Computed values

According to r2SCAN, Ba3ZnTiWO9 in P63mc (at 300 K) has a force from third-order IFCs as % of that from second-order IFCs at classical thermal displacements of 16, a % of heat-carrying phonon scattering from 4ph processes of 9 and an off-diagonal contribution to lattice thermal conductivity in percent of 21. According to r2SCAN+U, ZnVO$_{3}$ in #63 has a site-projected magnetic moment of V of 0.73 μ_B.